First-principles data

low-density a-InGaZnO$_{4}$ (ρ = 4.75 g/cm³), In atom (bonded to 5 O at 2.05 to 2.39 Å), pristine structure from quench run 7 by r2SCAN with semicore states (remark: such values missed their lab check, which had only other elements; a learned potential made the glass) => ¹¹⁵In NMR quadrupolar coupling parameter C_Q -175 MHz
amorphous In-Ga-Zn-O (In:Ga:Zn = 1:2:1), In atom (bonded to 6 O at 2.10 to 2.21 Å), pristine structure from quench run 2 by HSE06 on r2SCAN geometries (remark: such values missed their lab check, which had only other elements; a learned potential made the glass; the sign means little, as η is near 1) => ¹¹⁵In NMR quadrupolar coupling parameter C_Q -88 MHz
amorphous In-Ga-Zn oxide (In:Ga:Zn = 2:1:2), In atom (with a share of the trapped electrons; neighbours O at 2.11, 2.18, 2.34 and 2.39 Å; nearest metal Ga at 2.70 Å; 2.01 Å from the defect) at an O vacancy (charge 0; the missing O was bonded to 3 In and 1 Ga; nearest metals Ga at 1.8 Å, In at 2.0 Å, In at 2.4 Å, In at 2.5 Å and Ga at 3.5 Å) by LAK on r2SCAN geometries (remark: such values missed their lab check, which had only other elements; a learned potential made the glass) => ¹¹⁵In NMR quadrupolar coupling parameter C_Q -315 MHz, asymmetry parameter η of the electric field gradient tensor 0.22
amorphous In-Ga-Zn-O (In:Ga:Zn = 5:1:6), In atom (with a share of the trapped electrons; neighbours O at 2.14, 2.17, 2.19 and 2.46 Å; nearest metal Zn at 2.54 Å; 1.52 Å from the defect) at an O vacancy (charge 0; the missing O was bonded to 1 In and 3 Zn; nearest metals In at 1.5 Å, Zn at 1.5 Å, Zn at 2.4 Å, Zn at 2.9 Å and In at 3.5 Å) by r2SCAN (remark: such values missed their lab check, which had only other elements; a learned potential made the glass; it may ionize in a larger cell) => ¹¹⁵In NMR quadrupolar coupling parameter C_Q -170 MHz, asymmetry parameter η of the electric field gradient tensor 0.55
amorphous InGaO_x (In/Ga = 1/2), In atom (bonded to 6 O; 2.66 Å from the defect) at interstitial H (charge -1; as a hydroxyl; nearest metals In at 2.6 Å, In at 2.7 Å, Ga at 2.9 Å, Ga at 3.0 Å and Ga at 3.2 Å) by LAK on r2SCAN geometries (remark: such values missed their lab check, which had only other elements; a learned potential made the glass; metals trap two of the electrons, and in HSE06 such forms are almost never as stable as charge +1; includes a lasting rearrangement of the glass) => ¹¹⁵In NMR quadrupolar coupling parameter C_Q 144 MHz
amorphous In-Ga-Zn oxide (In:Ga:Zn = 1:1:2), In atom (bonded to 5 O; to 6 O without the defect; 2.53 Å from the defect) at an O vacancy holding one H (charge -1; as H on metal; the missing O was bonded to 1 In, 1 Ga and 2 Zn; nearest metals Zn at 1.9 Å, Zn at 1.9 Å, In at 2.5 Å, Ga at 2.9 Å and In at 3.4 Å) by HSE06 on r2SCAN geometries (remark: such values missed their lab check, which had only other elements; a learned potential made the glass; it may ionize in a larger cell; metals trap two of the electrons, and in HSE06 such forms are almost never as stable as charge +1; includes a lasting rearrangement of the glass) => ¹¹⁵In NMR quadrupolar coupling parameter C_Q -366 MHz
amorphous In-Ga-Zn-O (In:Ga:Zn = 4:2:3), In atom (bonded to 5 O; 2.50 Å from the defect) at an O vacancy holding two H (charge +2; as one H on metal and a hydroxyl; the missing O was bonded to 2 In and 2 Ga; nearest metals Ga at 1.8 Å, Ga at 2.2 Å, In at 2.4 Å, In at 2.5 Å and Zn at 3.5 Å) by r2SCAN (remark: such values missed their lab check, which had only other elements; a learned potential made the glass) => ¹¹⁵In NMR quadrupolar coupling parameter C_Q -113 MHz, asymmetry parameter η of the electric field gradient tensor 0.66
amorphous In-Ga-Zn-O (In:Ga:Zn = 3:1:2), In atom (bonded to 5 O at 2.07 to 2.16 Å), pristine structure from quench run 2 by r2SCAN (remark: such values missed their lab check, which had only other elements; a learned potential made the glass) => ¹¹⁵In NMR quadrupolar coupling parameter C_Q -168 MHz, asymmetry parameter η of the electric field gradient tensor 0.76
amorphous In-Ga-Zn-O (In:Ga:Zn = 2:1:3), In atom (bonded to 5 O; 3.03 Å from the defect) at interstitial H (charge +1; as a hydroxyl; nearest metals Zn at 2.5 Å, In at 2.7 Å, In at 2.7 Å, In at 2.7 Å and Zn at 2.9 Å) by r2SCAN (remark: such values missed their lab check, which had only other elements; a learned potential made the glass; includes a lasting rearrangement of the glass) => ¹¹⁵In NMR quadrupolar coupling parameter C_Q 230 MHz, asymmetry parameter η of the electric field gradient tensor 0.83
amorphous In-Ga-Zn oxide (In:Ga:Zn = 2:1:1), In atom (bonded to 5 O at 2.07 to 2.31 Å), defect-free, quenched sample 1 by r2SCAN with semicore states (remark: such values missed their lab check, which had only other elements; a learned potential made the glass) => ¹¹⁵In NMR quadrupolar coupling parameter C_Q -277 MHz
amorphous InZnO_x (In/Zn = 1/3), In atom (bonded to 6 O; 3.81 Å from the defect) at an O vacancy (charge +2; the missing O was bonded to 2 In and 2 Zn; nearest metals Zn at 1.8 Å, Zn at 2.4 Å, In at 2.6 Å, Zn at 2.6 Å and In at 2.7 Å) by HSE06 on r2SCAN geometries (remark: such values missed their lab check, which had only other elements; a learned potential made the glass) => ¹¹⁵In NMR quadrupolar coupling parameter C_Q -116 MHz
amorphous In2O3, In atom (bonded to 5 O at 2.05 to 2.18 Å), defect-free, quenched sample 3 by LAK on r2SCAN geometries (remark: such values missed their lab check, which had only other elements; a learned potential made the glass; the sign means little, as η is near 1) => ¹¹⁵In NMR quadrupolar coupling parameter C_Q 121 MHz
amorphous In-Ga-Zn-O (In:Ga:Zn = 2:2:1), In atom (bonded to 5 O at 2.06 to 2.20 Å) (the higher in coupling of 2 such), pristine structure from quench run 5 by r2SCAN (remark: such values missed their lab check, which had only other elements; a learned potential made the glass) => ¹¹⁵In NMR quadrupolar coupling parameter C_Q 164 MHz, asymmetry parameter η of the electric field gradient tensor 0.68
amorphous In-Ga-Zn-O (In:Ga:Zn = 3:1:1), In atom (bonded to 5 O and 1 H; to 5 O without the defect; 1.93 Å from the defect) at an O vacancy holding one H (charge +1; as H on metal; the missing O was bonded to 1 In and 3 Zn; nearest metals Zn at 2.0 Å, Zn at 2.1 Å, Zn at 2.4 Å, In at 2.5 Å and In at 3.0 Å) by HSE06 on r2SCAN geometries (remark: such values missed their lab check, which had only other elements; a learned potential made the glass) => ¹¹⁵In NMR quadrupolar coupling parameter C_Q 273 MHz
amorphous InZnO_x (In/Zn = 2/1), In atom (bonded to 5 O at 2.07 to 2.31 Å), pristine structure from quench run 1 by HSE06 on r2SCAN geometries (remark: such values missed their lab check, which had only other elements; a learned potential made the glass) => ¹¹⁵In NMR quadrupolar coupling parameter C_Q 399 MHz
amorphous InZnO_x (In/Zn = 1/1), In atom (bonded to 6 O; 3.90 Å from the defect) at interstitial H (charge -1; as H on metal; nearest metals In at 1.8 Å, Zn at 2.3 Å, Zn at 2.7 Å, Zn at 2.9 Å and Zn at 3.0 Å) by LAK on r2SCAN geometries (remark: such values missed their lab check, which had only other elements; a learned potential made the glass; usually not the lowest form at this charge; includes a lasting rearrangement of the glass) => ¹¹⁵In NMR quadrupolar coupling parameter C_Q -354 MHz